Calculated properties

model native CuO_x surface (Cu₂O(100), 5.6 bridge-bonded OH per nm²) relative to an amorphous SiO₂ surface (4.1 OH per nm²), initial uptake of (ethylcyclopentadienyl)(pyrrolyl)ruthenium with no inhibitor, precursor at 10 Pa / transition-state theory on r2SCAN+rVV10 (no better than guessing on published processes) (remark: this method missed its lab check on sticking probabilities; first steps on ideal surfaces, not a film's selectivity; one patch of a glass that a learned potential made; the limits are for a further step that takes 1 s or no time; the slab has a lower form; this approach missed its lab check on selectivity; uptake on SiO2 is rough; uptake on oxidised Cu may be too high) / lower end of the estimated range of log10 of the oxidised Cu versus SiO₂ uptake-rate ratio at 150 °C -7.1 / upper limit of the common logarithm of the ratio of the uptake rate on oxidized copper to that on SiO₂ at 150 °C 0.0